formula, case, functional, remark, result
"aqueous reaction Si(NH2)3-NHSi(OH)3 + F⁻ (Si–N cleavage, SiN_x cluster model)", "microsolvated by 3 extra waters, 1 mol/L etchant, associative route", PBE0-D3(BJ)/SMD//B3LYP-D4, this method missed its lab check, "Gibbs energy of the reactant complex relative to the separated reactants (25 °C) 15.1 kJ/mol; Gibbs energy of the first transition state relative to the separated reactants (Si-F forms, 25 °C) 52.2 kJ/mol; Gibbs energy of the first intermediate relative to the separated reactants (adduct, 25 °C) 38.5 kJ/mol; Gibbs energy of the second intermediate relative to the separated reactants (adduct, 25 °C) 6.1 kJ/mol; Gibbs energy of the third transition state relative to the separated reactants (H transfer, 25 °C) 40.6 kJ/mol; Gibbs energy of the third intermediate relative to the separated reactants (adduct, 25 °C) 31.8 kJ/mol"
Zn/Zr co-doped rocksalt AlN with 8.33% Zn and 8.33% Zr on the cation sites, "stress-free, Al40Zn4Zr4N48 SQS supercell, one configuration", PBEsol, the same calculation in HSE06 missed its lab check, calculated band gap (counting any defect levels) 1.83 eV